Computed values

According to r2SCAN, a self-trapped hole in triclinic FeSi4As4 (P1) (remark: no self-trapped carrier was found) has an E_ST of 0.00 eV.
According to r²SCAN+rVV10, a self-trapped hole in GaAl4Sb5 (Imm2) (remark: no self-trapped carrier was found) has an E_ST of 0.00 eV.
According to r²SCAN+rVV10, a self-trapped hole in alphaII-oxovanadium(V) phosphate has an E_ST of 0.22 eV, an energy level above the valence band maximum of 0.79 eV and a lattice deformation energy of 0.57 eV.
At the r²SCAN+rVV10 level, a self-trapped electron in Ag2CdSnSeS3 (Cm) (remark: no self-trapped carrier was found) shows an E_ST of 0.00 eV.
According to r²SCAN+rVV10, a self-trapped hole in monoclinic platinum triiodide (PtI3) (C2/c) (remark: no self-trapped carrier was found) has an E_ST of 0.00 eV.
At the r²SCAN+rVV10 level, a self-trapped electron in orthorhombic TlGeS2 (Pnma) (remark: no self-trapped carrier was found) shows an E_ST of 0.00 eV.
According to r2SCAN, a self-trapped hole in monoclinic Mg5ZnO6 (C2/m) has an E_ST of 0.55 eV, an energy level above the valence band maximum of 1.57 eV, a lattice deformation energy of 1.02 eV and a migration barrier of 0.28 eV.
According to r²SCAN+rVV10, a self-trapped electron in Na2CeSb2S6 (C2/m) has an E_ST of 0.30 eV, a level depth from the CBM (E_CBM − E) of 0.56 eV and a lattice deformation energy of 0.26 eV.
At the r2SCAN level, a self-trapped hole in Al3BC3 (P63cm) (remark: no self-trapped carrier was found) shows an E_ST of 0.00 eV.
At the r2SCAN level, a self-trapped electron in chalcopyrite BeSnAs2 (remark: no self-trapped carrier was found) shows an E_ST of 0.00 eV.
According to r2SCAN, a self-trapped electron in trigonal potassium germanium fluoride (K2GeF6) (P-3m1) has an E_ST of 1.57 eV, a level depth from the CBM (E_CBM − E) of 4.20 eV, a lattice deformation energy of 2.63 eV and a migration barrier of 1.03 eV.
At the r2SCAN level, a self-trapped hole in monoclinic BaAlNbO5 (C2/c) shows an E_ST of 0.91 eV, an energy level above the valence band maximum of 2.42 eV, a lattice deformation energy of 1.51 eV and a migration barrier of 0.47 eV.